La1 P2 Ru2(101) slab [#139], thickness t = 7.5 Å by r2SCAN+rVV10 -> workfunction 4.73 eV
L10 CoPt(101) slab, thickness t = 10.9 Å by DFT-PBE -> workfunction 5.16 eV